According to r²SCAN+D4, AgIF2 in R-3m has a field gradient Vzz at I of 218.85 10²¹ V/m², an asymmetry η of the gradient at I of 0.00 and a frequency of ¹²⁷I's highest NQR line of 1092.2 MHz. According to r²SCAN, TaI₂ClF₆ in C2/c, monoclinic has a field gradient Vzz at I of 210.36 10²¹ V/m², an asymmetry η of the gradient at I of 0.05 and a frequency of ¹²⁷I's highest NQR line of 1049.3 MHz. At the r²SCAN level, PtMgI₆ in P-31m, trigonal shows a field gradient Vzz at I of 79.24 10²¹ V/m², an asymmetry η of the gradient at I of 0.38 and a quadrupole coupling of ¹²⁷I of 1318.3 MHz. At the r²SCAN level, TaI2Br3 in Pmmn shows a field gradient Vzz at I of 39.70 10²¹ V/m², an asymmetry η of the gradient at I of 0.67 and a frequency of ¹²⁷I's highest NQR line of 184.6 MHz. At the r²SCAN level, SnI₂Cl₆ in Cm, monoclinic shows a field gradient Vzz at I of 192.89 10²¹ V/m², an asymmetry η of the gradient at I of 0.03 and a frequency of ¹²⁷I's highest NQR line of 962.5 MHz. According to r²SCAN+D4, H5IO3 in Pna21 has a field gradient Vzz at I of 196.27 10²¹ V/m², an asymmetry η of the gradient at I of 0.01 and a frequency of ¹²⁷I's highest NQR line of 979.5 MHz. According to r²SCAN+rVV10, AlI₃ in Pnma, orthorhombic has a field gradient Vzz at I of 52.16 10²¹ V/m², an asymmetry η of the gradient at I of 0.04 and a frequency of ¹²⁷I's highest NQR line of 260.2 MHz. At the r²SCAN+D4 with spin-orbit coupling level, AgICl₄ in Ibam, orthorhombic (element: I) shows a field gradient Vzz at I of -174.85 10²¹ V/m², an asymmetry η of the gradient at I of 0.02, a quadrupole coupling of ¹²⁷I of 2908.7 MHz and a frequency of ¹²⁷I's highest NQR line of 872.6 MHz.